Simulation summary

Ca₄Mn₂O₇(0 0 1) surface (#64) (outermost layer O, subsurface Ca₂MnO₂, from the bulk band edges) was studied in HSE, where its ionization energy equals 5.48 eV. A Cl substitutional on O (ClO) in wollastonite-type calcium metagermanate (site 2i at 0.23 0.64 0.54, in the growth that favours it most) was studied in r2SCAN with HSE06 band edges, where its formation energy with Fermi level in mid gap equals 1.01 eV. Within r2SCAN+rVV10, ScAs₃S₆ (#11) is found to have an energy above hull of 63 meV/atom, a cohesive energy of 3.81 eV/atom and a density of 3.57 g/cm³. Within r2SCAN with HSE06 band edges, a missing Ga atom (VGa) in Zn₂GaPN₄ (#82) is found to have a transition level above valence band (0/-1) of 1.50 eV, a transition level below conduction band (0/-1) of 2.38 eV, a transition level above valence band (-2/-3) of 2.25 eV and a transition level below conduction band (-2/-3) of 1.63 eV. La₆Sn₃O₂(1 0 1) surface (#139) (outermost layer La, subsurface O) was studied in r²SCAN, where its outer atoms move out from slab middle (La) equals -0.06 Å. Within r²SCAN, Mg₂Pd₄Ga₃(2 0 3̄) surface (#12) (outermost layer Ga, subsurface Pd) is found to have an outer atoms move out from slab middle (Ga) of -0.17 Å. A chemically disordered alloy of In₂SiGeO₇ (#12) was studied in r²SCAN, where its mixing energy equals 4.1 meV/atom, its interaction parameter equals 0.090 eV per shared site, its density equals 5.36 g/cm³ and its volume above Vegard's law equals -0.1 %. Measurements on V2O5 (Pmmn) find an electron affinity of 6.46 eV. The (311) surface of V2O5 (C2/m) (ending in O over V and O, from the bulk band edges) was studied in HSE, where its electron affinity equals 6.12 eV. N on O's site in Sc6WO12 (R-3) (site 18f at 0.02 0.18 0.88, in the growth that favours it most) was studied in r2SCAN with HSE06 band edges (remark: further charges may be stable), where its formation energy with Fermi level at valence band top (charge +3) equals -2.37 eV, its formation energy with Fermi level at valence band top (charge +2) equals -0.39 eV, its formation energy with Fermi level at valence band top (charge +1) equals 1.53 eV, its formation energy with Fermi level at valence band top (charge 0) equals 2.90 eV and its formation energy with Fermi level at valence band top (charge -1) equals 4.29 eV. Within r²SCAN, the (1 0 1̄) surface of sarabauite (CaSb₁₀O₁₀S₆) (outermost layer Sb, subsurface S) is found to have a surface energy of 0.35 J/m2. Within r2SCAN+rVV10, BaDyCuTe₃(1 3 0) surface (#63) (outermost layer Cu, subsurface Ba) is found to have an outer atoms move out from slab middle (Cu) of -0.64 Å. H at an interstitial site (Hᵢ) in Au₂(Se₂O₅)(SeO₃)₂ (#15) was studied in r2SCAN with HSE06 band edges (remark: further charges may be stable), where its unpaired electrons (charge +1) equals 0.00 and its unpaired electrons (charge 0) equals 1.